Task: estimate the LDA result for tetragonal LaRhPtSi2 (P4/nmm).
Answer: electronic density of states near the Fermi level (within about 0.2 eV) 0.423 states/eV per atom

Task: estimate the LAK result for tetragonal Sr2Au3AlGe4 (P-4m2) (under uniaxial strain of +1.6% in the [001] direction, other dimensions fixed).
Answer: electronic density of states near the Fermi level (within about 0.2 eV) 0.284 states/eV per atom

Q: What does HSE06 give for tetragonal MoAlGe (I4mm)?
A: The electronic density of states near the Fermi level (within about 0.2 eV) is 0.461 states/eV per atom, the average band velocity magnitude at E_F is 3.757 10⁵ m/s, the shear modulus (VRH average) is 103.3 GPa, the aggregate Young's modulus Y (VRH) is 258.5 GPa, the elastic constant C11 is 242.6 GPa and the elastic constant C12 is 181.8 GPa.

Task: estimate the MS-PBEl result for AlB2-type ZrB2.
Answer: electronic density of states near the Fermi level (within about 0.2 eV) 0.106 states/eV per atom

Task: estimate the PBEsol result for tetragonal WCrPd4 (P4/mmm) (remark: not the ground state; doubtful).
Answer: electronic density of states near the Fermi level (within about 0.2 eV) 0.943 states/eV per atom

Q: What does mBEEF give for hexagonal FeNiSi (P63/mmc)?
A: The electronic density of states near the Fermi level (within about 0.2 eV) is 0.759 states/eV per atom, the spin polarization near the Fermi level is -61.28 % and the highest spin magnetic moment among all atomic sites is 2.463 μB.

Task: estimate the HSE06 result for orthorhombic VPd2 (Immm) (+1% (010) biaxial strain).
Answer: electronic density of states near the Fermi level (within about 0.2 eV) 0.650 states/eV per atom, average band velocity magnitude at E_F 5.190 10⁵ m/s, strain-induced change in total energy 1.287 meV/atom and direction-averaged in-plane stress σ_ip (positive for tension) 1.538 GPa

Task: estimate the SCAN+rVV10 result for tetragonal HfMnPt2 (P4/mmm).
Answer: electronic density of states near the Fermi level (within about 0.2 eV) 0.467 states/eV per atom, average band velocity magnitude at E_F 4.273 10⁵ m/s, spin polarization near the Fermi level -83.18 % and highest spin magnetic moment among all atomic sites 3.292 μB

Task: estimate the r2SCAN result for BaCaMn4As4 (Pm).
Answer: electronic density of states near the Fermi level (within about 0.2 eV) 0.519 states/eV per atom and highest spin magnetic moment among all atomic sites 3.681 μB

Q: What does PBEsol give for Ag7Al (P-1)?
A: The electronic density of states near the Fermi level (within about 0.2 eV) is 0.272 states/eV per atom.

Task: estimate the WC result for TaPt3 (Pm-3m).
Answer: electronic density of states near the Fermi level (within about 0.2 eV) 1.294 states/eV per atom and average band velocity magnitude at E_F 2.513 10⁵ m/s

Task: estimate the HSE06 result for tetragonal TiMnIrRu (P42/mmc).
Answer: electronic density of states near the Fermi level (within about 0.2 eV) 0.370 states/eV per atom, spin polarization near the Fermi level 75.92 % and highest spin magnetic moment among all atomic sites 4.078 μB